W3VC4 (space group Amm2, No. 38) by GGA-PBEsol -> energy of formation -0.2 eV/atom